DFT results

Q: What does r2SCAN+rVV10 give for the Ru5Si3(100) [Pbam]/IrSi(101) [Pnma] interface?
A: The ideal work of separation is 4.16 J/m2, the smallest cross-interface atomic separation is 2.27 Å and the contact potential Vc is -0.473 eV.

Task: estimate the r2SCAN+rVV10 result for I4/mmm VNi3(001) on R-3c LaCuO3(01-12).
Answer: ideal work of separation 6.31 J/m2, smallest cross-interface atomic separation 1.71 Å and contact potential Vc -1.55 eV

Task: estimate the r2SCAN+rVV10 with HSE06 band edges result for CuSe2(010) [Pnnm] on RbAgO(101) [I4/mmm] (remark: this method failed a lab check: a barrier's change between two metals on one substrate).
Answer: Schottky barrier Φn 2.05 eV and Schottky barrier Φp 0.829 eV

Task: estimate the r2SCAN+rVV10 with HSE06 band edges result for a BaSe(100) [Fm-3m]/GaP(100) [F-43m] heterostructure.
Answer: valence-band offset (BaSe minus GaP) -1.45 eV and conduction-band offset (BaSe minus GaP) -0.991 eV

Q: What does r2SCAN+rVV10 with HSE06 band edges give for an AlP(110) [F-43m]/SnS(100) [Pnma] heterostructure?
A: The valence-band offset (AlP minus SnS) is -0.478 eV and the conduction-band offset (AlP minus SnS) is 0.558 eV.

Q: What does r2SCAN+rVV10 with HSE06 band edges give for a Li2CeP2(0001) [P-3m1]/InP(111)B [F-43m] heterostructure?
A: The valence-band offset (Li2CeP2 minus InP) is -0.860 eV and the conduction-band offset (Li2CeP2 minus InP) is -0.807 eV.

Task: estimate the r2SCAN+rVV10 result for C2/m CuAl(001) on Cmcm SnSe(010).
Answer: smallest cross-interface atomic separation 2.46 Å and interface dipole potential 0.441 eV

Task: estimate the r2SCAN+rVV10 with HSE06 band edges result for the 2D heterostructure GaGeTe/PdS2.
Answer: conduction-band offset (GaGeTe minus PdS2) 0.243 eV

Task: estimate the r2SCAN+rVV10 result for the NbN(100) [Fm-3m]/BeO(10-10) [P6_3mc] interface.
Answer: smallest cross-interface atomic separation 1.83 Å and interface dipole potential -0.362 eV

Task: estimate the HSE06 with r2SCAN's spin-orbit shift result for SnSe2 on BiI3.
Answer: calculated energy gap of BiI3 2.16 eV and calculated energy gap of SnSe2 1.45 eV

Task: estimate the r2SCAN+rVV10 result for P2/c GdTaO4(010) on Fd-3m Ge(111).
Answer: ideal work of separation 0.731 J/m2, smallest cross-interface atomic separation 2.05 Å and interface dipole potential -0.804 eV

Task: estimate the r2SCAN+rVV10 with HSE06 band edges result for the 2D heterostructure HfSeS/GaS.
Answer: conduction-band offset (HfSeS minus GaS) -1.20 eV

Q: What does r²SCAN give for Ga2Fe3Mn3 (Pmmm, No. 47)?
A: The average volume per atom is 13.1 A^3/atom.

Task: estimate the r²SCAN result for zinc-blende ZnSe (F-43m).
Answer: bulk modulus K 65 GPa
Measurements on it find a bulk modulus of 64.57 GPa.

Task: estimate the r2SCAN+rVV10 with HSE06 band edges result for a MgSc2S4(100) [Fd-3m]/ZnGa2S4(100) [I-4] heterostructure.
Answer: valence-band offset (MgSc2S4 minus ZnGa2S4) 0.191 eV and conduction-band offset (MgSc2S4 minus ZnGa2S4) -0.773 eV

Q: What does r2SCAN+rVV10 give for the BaAg5(11-21) [P6/mmm]/SrAg5(11-21) [P6/mmm] interface?
A: The ideal work of separation is 1.92 J/m2, the smallest cross-interface atomic separation is 2.82 Å and the contact potential Vc is -0.405 eV.

Task: estimate the a learned potential, on a structure that it relaxed and DFT didn't result for TaScN2 (P6_3/mmc, No. 194) (partner: Cu(111), face: (1 0 0)).
Answer: interfacial work of adhesion to (111)-oriented copper, with both relaxation and energies from an ML potential rather than DFT 1.73 J/m2

Q: What does r2SCAN+rVV10 give for Fm-3m Co2MnGe(111) on P63/mmc YSF(0001) (remark: this method failed a lab check: work of separation)?
A: The ideal work of separation is 1.01 J/m2.

Task: estimate the r2SCAN+rVV10 with HSE06 band edges result for an Al2TiO5(010) [Cmcm]/InGaP2(100) [P-4m2] [zincblende (110)] heterostructure.
Answer: valence-band offset (Al2TiO5 minus InGaP2) -3.77 eV and conduction-band offset (Al2TiO5 minus InGaP2) -0.828 eV

Q: What does r2SCAN+rVV10 give for the ZrGeO4(001) [I4_1/a]/RbBr(100) [Fm-3m] interface?
A: The ideal work of separation is 0.372 J/m2, the smallest cross-interface atomic separation is 2.99 Å and the interface dipole potential is 1.26 eV.

Q: What does r2SCAN+rVV10 give for Ni(111)/CaSnO3(001)?
A: The vertical distance across the interface is 1.19 Å.

Task: estimate the r2SCAN+rVV10 result for the GeO2(10-10) [P3_121]/Er2O2Se(01-11) [P-3m1] interface.
Answer: ideal work of separation 1.43 J/m2, smallest cross-interface atomic separation 1.75 Å and interface dipole potential 1.21 eV

Q: What does r2SCAN with HSE06 band edges give for BeNb on top of amorphous ZrO2 (remark: a learned potential made the glass; doubtful)?
A: The Schottky barrier Φp is 4.07 eV.

Q: What does r2SCAN+rVV10 give for the GdSb(100) [Fm-3m]/YVO4(110) [I4_1/amd] interface (remark: this method failed a lab check: work of separation)?
A: The ideal work of separation is 0.870 J/m2.

Task: estimate the r2SCAN+rVV10 result for the Li2Te(111) [Fm-3m]/AlP(110) [F-43m] interface.
Answer: ideal work of separation 0.473 J/m2, smallest cross-interface atomic separation 2.38 Å and interface dipole potential -1.63 eV

Task: estimate the r2SCAN+rVV10 with HSE06 band edges result for Ru2B3(10-12) [P6_3/mmc] on CaS(100) [Fm-3m] (remark: this method failed a lab check: a barrier's change between two metals on one substrate).
Answer: Schottky barrier Φn 1.10 eV and Schottky barrier Φp 2.29 eV

Task: estimate the r²SCAN result for a-SiO2/(Mo,Ba)Ox/a-HfO2 (Mo:Ba = 75:25 in the interlayer) (remark: a learned potential made the glass).
Answer: Vt shift -0.727 V, added thickness 4.16 Å and ΔE per cation vs. crystalline oxide -0.827 eV

Task: estimate the r²SCAN result for Na on Ga2AsP(110).
Answer: specific interfacial energy -0.458 J/m2

Q: What does r2SCAN+rVV10 give for Sn(100)/β-gallia-type Ga2O3(010) (remark: this method failed a lab check: a work of adhesion's change between two substrates)?
A: The ideal work of separation is 1.18 J/m2, the work of adhesion (capped at twice the metal surface energy) is 1.18 J/m2 and the equilibrium wetting angle θeq is 9.60 degrees.

Task: estimate the r²SCAN result for Pd3Cr on amorphous SiO2 (remark: a learned potential made the glass).
Answer: effective work function (EWF) 4.58 eV, separated-electrode WF 4.69 eV and ideal work of separation with unrelaxed surfaces 0.494 J/m2

Q: What does r2SCAN+rVV10 give for the Ni2Si(101) [Pnma]/MnTe(0001) [P6_3/mmc] interface?
A: The smallest cross-interface atomic separation is 2.47 Å and the interface dipole potential is -0.398 eV.

Task: estimate the r2SCAN+rVV10 with HSE06 band edges result for a HgCdTe2(001) [P-4m2] [zincblende (100)]/InSb(100) [F-43m] heterostructure.
Answer: valence-band offset (HgCdTe2 minus InSb) -0.510 eV and conduction-band offset (HgCdTe2 minus InSb) -0.167 eV